Calculated properties

Crystal & Space group & System & Functional & Remark & E$_{vac}$ − E$_{F}$ [eV] \\
\hline
IrLaSb & No. 189 & (10$\bar{1}$0) surface plane, slab thickness = 6.5 Å & HSE & - & 2.5 \\
Pd$_{3}$NbMg$_{2}$ & No. 123 & (110) surface plane, slab thickness = 8.2 Å & r2SCAN+D3(BJ)-ATM & - & 4.2 \\
AlNi$_{2}$Ti$_{2}$ & No. 127 & (100) surface plane, slab thickness = 6.7 Å & HSE & - & 3.9 \\
YIr2O6 & - & (11-20) film, about 10 Å thick (on the ordered crystal's own axes), with S for the outermost O & DFT-LDA & - & 5.7 \\
Zn$_{2}$Rh$_{2}$Mg & No. 127 & (100) surface plane, slab thickness = 6.9 Å & DFT-LDA & - & 4.6 \\
Rb4Hg2O & C2/m & (110) surface, 4.1 Å film & DFT-LDA & - & 2.5 \\
ordered SnS$_{0.25}$Se$_{1.75}$ & - & substitutional Sb on the Se site (site 7 of 7) in a sheet, 1 out of 21 & HSE & - & 5.7 \\
Ga$_{2}$La$_{3}$Ge$_{4}$ & No. 12 & (001) surface plane, slab thickness = 8.5 Å & r2SCAN+SOC & - & 3.9 \\
La2Al2Ge & Cmcm & (100) surface, 8.2 Å film & r²SCAN & doubtful: the cells may differ in a second way, such as a distortion that only some of them made, so their differences needn't come from the stated change & 3.2 \\
PdAuNiSn2 & P3m1 & (11-20) surface, 8.7 Å film & HISS & - & 4.7 \\
RhLa$_{2}$ & No. 166 & (11$\bar{2}$0) surface plane, slab thickness = 4.2 Å & HSE & - & 2.8 \\
CuSn$_{3}$O$_{4}$ & - & substitutional F on the O site (next to 4 Sn) in a sheet, 1 out of 16 & r2SCAN+rVV10 & doubtful & 4.5 \\
AuBaGe$_{2}$ & No. 63 & (001) surface plane, slab thickness = 11.2 Å & r²SCAN & - & 3.3 \\
L12 CrPt3 & Pm-3m & (311) surface, 7.0 Å film & HISS & doubtful & 5.1 \\
In$_{2}$ZnBa$_{5}$ & No. 55 & (010) surface plane, slab thickness = 21.2 Å & HSE & - & 2.1 \\
PdZn3 & I4/mmm & (100) surface, 7.4 Å film & optB88-vdW & - & 4.6 \\
Ba2Sr6Au & Fm-3m & (111) surface, 7.0 Å film & HSE03 & - & 2.5 \\
VNb$_{2}$HfC$_{4}$ & No. 139 & (100) surface plane, slab thickness = 11.1 Å & optPBE-vdW & - & 3.9 \\
InIr$_{2}$Hf & No. 139 & (100) surface plane, slab thickness = 6.4 Å & HSE & - & 4.2 \\
CaMgPt2Al2 & P-3m1 & (10-10) surface, 11.4 Å film & GGA-PBEsol & - & 4.4 \\
AgBSe$_{2}$ & - & neutral Ag vacancy in a sheet, periodic cell with 32 atoms & HSE & - & 6.1 \\
PbFCl-type CeOCl & - & (100) surface plane, slab thickness = 6.0 Å & PBEsol+SOC & - & 2.3 \\
ScZr2P & Cmcm & (010) surface, 10.4 Å film & GGA-PBEsol & - & 3.8 \\
Cu$_{2}$RuTa & No. 139 & (100) surface plane, slab thickness = 7.3 Å & r2SCAN+SOC & - & 4.6 \\